First-principles data

DFT (PBEsol) run on Nb4Ta4CN3 (P3m1, trigonal), neutral C-on-N antisite defect (CN) (site 3 of 3), supercell size: 48 atoms, reference: pure elements finished: formation energy E_f = 0.82 eV
DFT-LDA run on LaAuSn (F-43m), (110) surface, 4.9 Å film finished: VBM depth below vacuum = 3.50 eV
r2SCAN meta-GGA run on Rh7Mg4As6 (Im-3m, cubic), neutral Mg-on-As antisite defect (MgAs), supercell size: 34 atoms, reference: pure elements finished: formation energy E_f = 0.60 eV
TASK run on KH2N (P21212, orthorhombic), (010) face, 10.5 Å thick finished: VBM depth below vacuum = 2.90 eV
r2SCAN+D3(BJ) run on InZnNO (Pca21, orthorhombic) finished: theoretical max. energy gap near EF = 0.538 eV, theoretical E_LUMO − E_HOMO = 0.538 eV
r2SCAN+SOC run on Pd14NbSc (P4/mmm, tetragonal), Cd-for-Pd substitution (CdPd) (site 2 of 5), sublattice concentration 1/28 finished: N(E) within ~0.4 eV of EF = 0.859 states/eV per atom
r2SCAN+SOC run on Al3CuPd4 (P4/mmm, tetragonal), (110) face, 10.7 Å thick finished: theoretical bandgap energy = 0.00 eV
r2SCAN meta-GGA run on Rh14SiGe (Fmm2) finished: volume = 13.7 Å3/atom